V₂MoFe (Fm3̄m, #225), Ru dopant on a Fe site, 1 out of 8; PBEsol; substitution energy E_sub: -0.29 eV
Bi₆TeO₁₂ (R3̄, #148), Sb dopant on a Bi site, 1 out of 12; r2SCAN; substitution energy E_sub: -0.07 eV
SrCu₂O₂ (I4₁/amd, #141), Zn dopant on a Cu site, 1 out of 12; r2SCAN; substitution energy E_sub: 0.74 eV
CaBi₂O₄ (C2/m, #12), Zr dopant on a Bi site, 1 out of 8; r2SCAN; substitution energy E_sub: -4.61 eV
Sr₂LaTaO₆ (P2₁/c, #14), Sc dopant on a La site, 1 out of 4; PET-OMat-S+D3(BJ) (machine-learned potential); substitution energy E_sub: -0.46 eV
Ni2In3 (P-3m1), Cr substituting for In (11-fold site), 1 in 18; r2SCAN+rVV10; substitution energy E_sub: 1.06 eV
InGa₄N₅ (Cm, #8), Mn dopant on a Ga site (site 3 of 4), 1 out of 12; HSE06 (remark: doubtful: it includes the strain energy of another functional's geometry); substitution energy E_sub: 1.53 eV
lithium hexatitanate (Li₂Ti₆O₁₃) (C2/m, #12), In dopant on a Ti site (site 2 of 3), 1 out of 12; PBEsol (remark: doubtful: the cell isn't fully relaxed); substitution energy E_sub: 7.16 eV
Sn₂Si₅ (C2/m, #12), Bi dopant on a Si site (site 2 of 5), 1 out of 30; LDA (remark: doubtful: it includes the strain energy of another functional's geometry); substitution energy E_sub: 0.63 eV
Li₂MgCdBi₂ (P4̄m2, #115), Be dopant on a Mg site, 1 out of 4; r2SCAN; substitution energy E_sub: 1.72 eV
Ti₂NbAl₉ (C2/m, #12), Sn dopant on an Al site (site 2 of 5), 1 out of 27; PBEsol; substitution energy E_sub: 0.30 eV
half-Heusler MgNiSb (F4̄3m, #216), In dopant on a Mg site, 1 out of 8; optPBE-vdW; substitution energy E_sub: 0.75 eV
MgYCu (Pbcm, #57), Al dopant on a Mg site, 1 out of 8; PBEsol; substitution energy E_sub: -0.71 eV
Hf2Ni12P7 (P-6), Zr substituting for Hf (18-fold site), 1 in 4; r2SCAN+SOC (remark: doubtful: it includes the strain energy of another functional's geometry); substitution energy E_sub: -0.47 eV
Au₆Ag₂Zn₃ (C2/m, #12), Mg dopant on an Ag site, 1 out of 6; HSE06; substitution energy E_sub: -1.12 eV
V2Ru3 (I4/mmm), Zr substituting for V, 1 in 10; r2SCAN+rVV10; substitution energy E_sub: 0.23 eV